Simulation summary

triclinic Sn2SiGeO8 (space group P1, no. 1) / GGA-PBE (remark: doubtful: it includes the strain energy of another functional's geometry) / ΔE_mix vs. C2 SnSiO4 and C2 SnGeO4: 6.522 meV per atom